Formula	Symmetry	Case	Functional	Remark	Result
Fe3Co2NiGe3	No. 38	-	HSE06 hybrid DFT	-	density of states within about 0.4 eV of the Fermi level 0.260 states/eV per atom; spin polarisation near the Fermi level -14.25 %; largest spin moment on one atom 3.081 μB
MgTiGa2	No. 123	cadmium-on-magnesium substitution, site fraction 1/8	DFT (PBEsol)	-	density of states within about 0.4 eV of the Fermi level 0.416 states/eV per atom
Y6NiSb2	No. 189	neutral yttrium vacancy (11-fold site), 27-site supercell	HISS	-	density of states within about 0.4 eV of the Fermi level 0.490 states/eV per atom; spin polarisation near the Fermi level 22.97 %; largest spin moment on one atom 0.464 μB
LaCoGe3	No. 107	tin-on-germanium substitution (5-fold site), site fraction 1/15	r2SCAN meta-GGA	-	density of states within about 0.4 eV of the Fermi level 0.377 states/eV per atom
Ir14PtAl3	No. 6	two solute atoms far from each other	DFT-LDA	-	density of states within about 0.4 eV of the Fermi level 0.880 states/eV per atom
CaYNi2As2	No. 194	-	DFT (PBEsol)	-	density of states within about 0.4 eV of the Fermi level 0.557 states/eV per atom
YCuAs2	No. 12	silicon-on-arsenic substitution (4-fold site), site fraction 1/16	r2SCAN+rVV10	doubtful: the cells may differ in a second way, such as a distortion that only some of them made, so their differences needn't come from the stated change	density of states within about 0.4 eV of the Fermi level 0.216 states/eV per atom
Hf2Ir	Fd-3m	Nb substituting for Hf (6-fold site), 1 in 16	r2SCAN meta-GGA	-	density of states within about 0.4 eV of the Fermi level 0.797 states/eV per atom